{"formula": "BiSbTe3", "sg": "R3m", "case": "isolated sheet, 2 layers thick", "xc": "PBE+D3(BJ)", "cleaving energy [J/m²]": 0.5}
{"formula": "Al4N3F3", "sg": "C2", "case": "(100) surface, 16.2 Å film", "xc": "PBE0@PBE", "calculated band gap E_g [eV]": 3.7}
{"formula": "CoO8I2", "sg": "R-3", "case": "sheet, 1 layer", "xc": "rev-vdW-DF2", "E_f [eV/atom]": -0.3}
{"formula": "AlB2N2P", "sg": "Imm2", "xc": "DFT (PBEsol)", "N(E) within ~0.2 eV of E_F [states/eV per atom]": 0.096}
{"formula": "Ru2YSi2", "sg": "I4/mmm", "case": "Y-site Hf (Hf_Y), 1 out of 5", "xc": "SevenNet-0 (machine-learned potential)", "energy of substitution [eV]": 0.8}
{"formula": "AlGa2ScO6", "sg": "R3", "xc": "PBE+rVV10L", "remark": "doubtful: it includes the strain energy of another functional's geometry", "mixing enthalpy with respect to R3 Ga3AlO6 and R3 Sc3AlO6 [meV/atom]": 13.34}
{"formula": "ordered Sc0.75Al0.25N(010)", "sg": "C2/m", "case": "6.2 Å thick film", "xc": "r²SCAN+D3(BJ)", "calculated min. direct gap [eV]": 1.681}
{"formula": "Fe2CoPt2Mn2Ni", "sg": "C2/m", "xc": "MACE-MPA-0 (machine-learned potential)", "E_f [eV/atom]": -0.1}